Computed values

Fe1 In1 La2 O6 (R-3) by SevenNet-l3i5 (machine-learned potential) (remark: not the ground state) -> shear modulus (Hill average) 34.75 GPa, Young's modulus (Hill average) 94.57 GPa, elastic constant C11 201.1 GPa, elastic constant C12 107.5 GPa, elastic constant C13 58.13 GPa, elastic constant C33 179.9 GPa
AgGaSeTe (I212121) by r2SCAN -> shear modulus (Hill average) 16.74 GPa, Young's modulus (Hill average) 45.18 GPa, Poisson's ratio (Hill average) 0.350, longitudinal speed of sound in a polycrystal 3.545 km/s, transverse speed of sound in a polycrystal 1.704 km/s
Br5 Ca2 Cl1 Li2 (P1) by SevenNet-0 (machine-learned potential) -> shear modulus (Hill average) 8.16 GPa, Young's modulus (Hill average) 21.28 GPa, highest zone-centre vibration of the computed cell 244.7 cm⁻¹, energy of mixing from LiCaCl3 and LiCaBr3 in the R3c structure 1.687 meV/atom, Poisson's ratio (Hill average) 0.304, longitudinal speed of sound in a polycrystal 3.061 km/s
Al1 Li2 S2 Se2 Tl1 (C2) by PBEsol -> shear modulus (Hill average) 16.41 GPa, Young's modulus (Hill average) 43.32 GPa, Poisson's ratio (Hill average) 0.320, longitudinal speed of sound in a polycrystal 3.813 km/s, transverse speed of sound in a polycrystal 1.962 km/s
Ga3 In3 N8 Y2 (P3m1) by PET-OMAD-S (machine-learned potential) -> shear modulus (Hill average) 42.97 GPa, Young's modulus (Hill average) 116.5 GPa, elastic constant C11 202.4 GPa, elastic constant C12 93.79 GPa, elastic constant C13 96.67 GPa, elastic constant C33 235.6 GPa
Au1 Br3 Rb4 (Cmmm) by PBEsol -> shear modulus (Hill average) 6.44 GPa, Young's modulus (Hill average) 16.61 GPa, Poisson's ratio (Hill average) 0.290, longitudinal speed of sound in a polycrystal 2.330 km/s, transverse speed of sound in a polycrystal 1.267 km/s
Cs1 In1 Se1 (Cmcm) by r2SCAN -> shear modulus (Hill average) 6.71 GPa, Young's modulus (Hill average) 18.25 GPa, Poisson's ratio (Hill average) 0.359, longitudinal speed of sound in a polycrystal 2.491 km/s, transverse speed of sound in a polycrystal 1.167 km/s, elastic Debye temperature 117.7 K
RbK3Cu4O4 (Imm2) by PBEsol -> shear modulus (Hill average) 7.44 GPa, Young's modulus (Hill average) 20.50 GPa, highest zone-centre vibration of the computed cell 624.7 cm⁻¹, energy of mixing from KCuO and RbCuO in the Cmcm structure 3.991 meV/atom, Poisson's ratio (Hill average) 0.377, longitudinal speed of sound in a polycrystal 3.367 km/s